r2SCAN predicts that the (110) surface of Y4ScRh5 (space group P4/mmm) (ending in Y4ScRh5 over Y4ScRh5) has a tensile surface stress averaged over directions of 2.8 N/m.

r2SCAN predicts that the (0001) surface of NiAs-type TiSb (space group P63/mmc) (ending in half a plane of Ti over Sb) has a tensile surface stress averaged over directions of 0.5 N/m.

r2SCAN+rVV10 gives a (001) slab of tetragonal CsPb2Cl5 (space group I4/mcm) (terminated by half a layer of Cs, with 2 Cl beneath) a tensile surface stress averaged over directions of 0.0 N/m.

r2SCAN gives a (0001) slab of scandium iridium boride ScIr3B2 (space group P6/mmm) (terminated by half a layer of ScB2, with 3 Ir beneath) a tensile surface stress averaged over directions of 5.9 N/m.

r2SCAN gives a (01-12) slab of Ca4 Ge1 Si1 (space group R-3m) (terminated by 2 Ca, with GeSi beneath) a tensile surface stress averaged over directions of 1.2 N/m.

r2SCAN predicts that a (210) slab of antiperovskite Ca3SnO (space group Pm-3m) (terminated by half a layer of CaSn, with Ca2O beneath) has a tensile surface stress averaged over directions of 0.1 N/m.

r2SCAN gives a (100) slab of europium palladium antimonide EuPd2Sb2 (space group P4/nmm) (EuPd2Sb2-terminated, with EuPd2Sb2 beneath) a tensile surface stress averaged over directions of 1.9 N/m.

r2SCAN gives a (10-10) slab of La-Pt-Al compound LaPt3Al2 (space group P6/mmm) (terminated by half a layer of LaPt, with Al beneath) a tensile surface stress averaged over directions of 2.0 N/m.